DFT results

crystal & space group & case & method & calculated band gap [eV] & measured \\
\hline
MgZnPbTiO6 & R3 & - & r²SCAN & 2.22 & - \\
lithium cadmium tin sulfide (Li2CdSnS4) & I-42m, No. 121 & - & HSE & 3.05 & Li2CdSnS4 (Pmn21): optical gap 3.26 eV (diffuse-reflectance spectroscopy) \\
Ti-Sn compound Ti3Sn & Cmcm, No. 63 & under an applied pressure of 12 GPa & OFR2 & 0.00 & - \\
TiMoHfO9 & P4mm & on the lattice of TiMoIrO9 & r2SCAN+rVV10 & 0.00 & - \\
cadmium mercury zinc sulfide (CdHg2ZnS4) & Ama2, No. 40 & - & MN15 & 2.67 & - \\
Hf2ZrSe6 & R-3 & - & evGW0@r2SCAN & 1.35 & - \\
zirconium titanium vanadium sulfide (ZrTiVS6) & Cm, No. 8 & cell parameters taken from ZrTiVSe6 & DFT-LDA & 0.00 & - \\
Ti2Ag3Al3 & Pmmm & - & HSE & 0.00 & - \\
ordered SnSe0.5Te0.5 & - & 2D form & r²SCAN & 1.15 & - \\
iridium silicide (IrSi) & P6_3/mmc, No. 194 & - & HSE03 & 0.00 & - \\
MgZnSn & P63/mmc & - & HSEsol & 0.00 & - \\
silver lithium iridium hydride (AgLi2IrH6) & P-3m1, No. 164 & +1% (0001) biaxial strain & AM05 & 1.88 & - \\
strontium gold sulfide (SrAu2S2) & P-3m1, No. 164 & - & DFT-LDA & 0.00 & - \\
MgTiCl6 & R-3 & - & WC & 1.76 & - \\
Li4SnSiS6 & P1, No. 1 & uniaxially strained by +4.5% along [100] & r2SCANh & 3.43 & - \\
indium bismuth sulfide (InBiS2) & R-3m, No. 166 & +2.4% equibiaxial strain in (0001), other strain components zero & HSE & 0.00 & - \\
iridium boride (Ir3B2) & Imma, No. 74 & uniaxially strained by -0.5% along [001] & DFT-LDA & 0.00 & - \\
BeZnSeTe & Pmm2, No. 25 & -3% equibiaxial strain in (010), other strain components zero & AM05 & 1.22 & - \\
WSe3O12 & C2, No. 5 & uniaxially strained by -2% along [001] & N12 & 0.30 & - \\
nickel tin sulfide (Ni5SnS2) & I4/mmm, No. 139 & - & rev-vdW-DF2 & 0.00 & - \\
Ti2S2TeSe & Pmc2_1, No. 26 & - & HSE06+D3(BJ) & 0.00 & - \\
NiPt & P2/m & +2% uniaxial strain along [001] & HSE & 0.00 & unstrained Pt0.5Ni0.5 (alloy, disordered fcc, Fm-3m): band gap 0 eV (a metal, no gap) \\
Li2PbSnS2Se2 & P-42m, No. 111 & P2 chemical order, 67% hetero-pairs & r²SCAN & 1.95 & - \\
Ca2ScO3F & P4/nmm & on the lattice of Sr2ScO3F & LAK & 3.54 & - \\